## H/Si(100)-(2×1) with one H at each end of every dimer, reaction Si-H* + P(NMe2)3 → Si-P(NMe2)2* + HNMe2 (ligand exchange on a hydrogen-ended surface), A<sub>cell</sub> = 1.18 nm²
HSE06-D3(BJ)//r2SCAN+rVV10 results
remark: its k-points omit Γ, so the gap may be too wide
computed electronic gap of the thin slab model with its surface states prior to the reaction step: 2.12 eV
pre-reaction HOMO level of the slab relative to E<sub>vac</sub>: -5.50 eV
E<sub>LUMO</sub> of the slab vs. vacuum (before the step): -3.38 eV
computed band gap of the thin slab at the transition state (surface states included): 1.74 eV